Cd2STe (P3m1), neutral Te-site vacancy (VTe) (site 2 of 3), 36-atom cell, from the pure elements by PBEsol (remark: doubtful: two programs disagree under PBEsol) => formation energy 1.89 eV
Co3Sn2 (R-3m), neutral Co on the Sn site (CoSn) (6-fold site), 30-atom cell by SOGGA => density of states within about 0.4 eV of the Fermi level 1.402 states/eV per atom, spin polarisation near the Fermi level -55.00 %, net spin moment of the cell 19.22 μB, largest spin moment on one atom 1.865 μB